r2SCAN gives Ag2Pt4Se5S (space group Cm) an average distance between Se and its 3 nearest neighbours of 2.484 Å and an average distance between S and its 3 nearest neighbours of 2.369 Å. rev-vdW-DF2 predicts that Ga4Se3S (space group Cm) has an average distance between Se and its 3 nearest neighbours of 2.476 Å and an average distance between S and its 3 nearest neighbours of 2.380 Å. HSE06+D3 predicts that SnTiHfSe6 (space group Cm) has an average distance between Se and its 3 nearest neighbours of 2.640 Å. r²SCAN+D3(BJ) gives Sb4O2S2TeSe (space group Cm) an average distance between Se and its 3 nearest neighbours of 2.771 Å and an average distance between Te and its 3 nearest neighbours of 2.938 Å. r²SCAN+rVV10 predicts that Mo2SSe3 (space group Pm) has an average distance between Se and its 3 nearest neighbours of 2.586 Å. r²SCAN+D3(BJ) gives TaSe3 (space group P2_1/m) an average distance between Se and its 3 nearest neighbours of 2.653 Å. r²SCAN+D3(BJ) gives Ga5InTeSe3S2 (space group Cm) an average distance between Se and its 3 nearest neighbours of 2.501 Å and an average distance between S and its 3 nearest neighbours of 2.361 Å. r²SCAN+D3(BJ) predicts that In2Se5 (space group C2/m) has an average distance between Se and its 3 nearest neighbours of 2.656 Å.